{"formula": "ordered GaTe0.5Se0.5", "sg": "P3m1", "xc": "DFT (LDA)", "average volume per atom [Å³/atom]": 26.0}
{"formula": "NiBe", "sg": "Pm-3m", "xc": "MACE-MPA-0 (machine-learned potential)", "B0 [GPa]": 168}
{"formula": "InBiSTe2", "case": "sheet", "xc": "DFT-PBE", "calculated lowest direct bandgap [eV]": 1.048}
{"formula": "MnPtNi6", "sg": "Pmm2", "case": "on the lattice of MnCoNi6", "xc": "revPBE", "calculated band gap Eg [eV]": 0.00}
{"formula": "Ca2MnFeSi2", "sg": "P-4m2", "case": "+2.25% shear strain between [001] and [100]", "xc": "DFT-PBEsol", "density of states N(E) averaged over approximately EF ± 0.2 eV [states/eV per atom]": 0.648, "spin polarization around the Fermi energy [%]": -12.81, "largest local spin magnetic moment μ_spin [μ_B]": 2.064, "strain energy Es [meV atom⁻¹]": 1.308, "shear stress [GPa]": 0.985}
{"formula": "Cd3SeTe2", "sg": "Imm2", "case": "+0.75% biaxial strain in the (010) plane", "xc": "DFT (LDA)", "calculated band gap Eg [eV]": 0.25}
{"formula": "InBi", "sg": "P4/nmm", "xc": "PET-OMat-S (machine-learned potential)", "remark": "without LO-TO splitting", "highest phonon wavenumber at q = 0 (without LO–TO splitting) [cm⁻¹]": 129}
{"formula": "VFe2Co", "sg": "P4/mmm", "case": "-1.5% uniaxial strain along [100]", "xc": "DFT (LDA)", "remark": "doubtful", "net magnetic moment μ [μ_B/atom]": 1.07}
{"formula": "Fe5Ni2", "sg": "C2/m", "case": "-2.4% biaxial strain in the (001) plane", "xc": "DFT-PBE", "net magnetic moment μ [μ_B/atom]": 1.93}
{"formula": "ordered MoSi0.5Ge1.5", "sg": "Pm", "case": "+3% biaxial strain in the (001) plane", "xc": "DFT-PBE", "density of states N(E) averaged over approximately EF ± 0.4 eV [states/eV per atom]": 0.138}
{"formula": "Ga2InP2As", "sg": "Imm2", "xc": "GFN1-xTB (tight binding)", "B0 [GPa]": 68}
{"formula": "Sc4O3S3", "sg": "P2/m", "xc": "DFT (r2SCAN)", "remark": "doubtful", "directional harmonic mean hole mass ⟨1/mh*⟩⁻¹ [m_0]": 0.376}
{"formula": "K2Ag2SeTe", "sg": "P4mm", "case": "+2% biaxial strain in the (001) plane", "xc": "DFT-PBEsol", "lowest zone-center optical phonon frequency (negative if imaginary) [cm⁻¹]": 11.93}
{"formula": "FeTi2CSn", "sg": "P4/mmm", "case": "on the lattice of FeMn2CSn", "xc": "DFT-PBE", "net magnetic moment μ [μ_B/atom]": 0.16}
{"formula": "Cr6RuRhN2", "sg": "P4/mmm", "xc": "SevenNet-l3i5 (machine-learned potential)", "average volume per atom [Å³/atom]": 11.1}
{"formula": "Sc3TaO7", "sg": "C222_1", "case": "+1% biaxial strain in the (001) plane", "xc": "DFT-PBE", "strain energy Es [meV atom⁻¹]": 1.661, "average of the two in-plane principal stresses (tension taken as positive) [GPa]": 2.519}